Computed values

1. SiO₂ in the α-cristobalite phase with 4.9 F atoms per nm² on its (101) facet, one impact of a neutral 50 eV Ar atom, incident at 90° to the surface plane, undeflected path 0.67 Å from F and 1.21 Å from Si, respectively 0.9 Å above and 0.6 Å below the highest host atom, depth positive below that atom, target temperature 0 K: r2SCAN molecular dynamics (remark: one trajectory, not a mean) distance from the projectile to its nearest atom (at 26.6 fs) 2.27 Å, distance from the projectile to its nearest atom (at 33.4 fs) 2.09 Å, distance from the projectile to its nearest atom (at 66.1 fs) 2.29 Å, distance from the projectile to its nearest atom (at 112.8 fs) 2.25 Å, distance from the projectile to its nearest atom (at 132.6 fs) 2.77 Å, distance from the projectile to its nearest atom (at 169.2 fs) 3.65 Å
2. hydroxylated monoclinic HfO2(-111), with 2.3 terminal OH, 2.3 bridging OH and 2.3 H2O per nm², one impact of a neutral 50 eV Ar atom, incident along the normal, on a line that passes 1.16 Å from H 0.2 Å above the top and 1.18 Å from O 0.3 Å below the top, slab at 0 K, depths below the host's highest atom, negative above it: r2SCAN molecular dynamics (remark: one trajectory, not a mean) distance from the projectile to its nearest atom (at 176.5 fs) 3.68 Å
3. Mo(110) surface with θ_O = 0.5 ML in threefold hollow sites and (2×1) order, one impact of a neutral 25 eV Ar atom, at normal incidence, aiming point 0.1 Å from the highest-lying atom (O), impact line 0.10 Å from O 1.1 Å higher than the top and 1.65 Å from Mo at the top, slab temperature 0 K, depths taken below the host's highest atom, negative above it: r2SCAN molecular dynamics (remark: one trajectory, not a mean) distance from the projectile to its nearest atom (at 74.2 fs) 2.84 Å, distance from the projectile to its nearest atom (at 97.6 fs) 3.12 Å, distance from the projectile to its nearest atom (at 121.4 fs) 3.47 Å, distance from the projectile to its nearest atom (at 145 fs) 3.82 Å, distance from the projectile to its nearest atom (at 169.2 fs) 3.45 Å